Computed values

hydroxylated monoclinic-phase ZrO2 (-111), bridging OH site density 4.5 per nm², reaction OH* + aniline → NHPh* + H2O (surface group's replacement), 1.33 nm² slab cell; r2SCAN+rVV10 (remark: the product isn't quite the equation's); length of the new Zr-N bond in the product: 2.17 Å